Computed values

compound, space group, system, method, remark, lowest optical phonon at the zone centre (negative if imaginary) [cm⁻¹]
NbCoNiAl, F-43m, at 1.5 GPa, HSE, doubtful, 197.1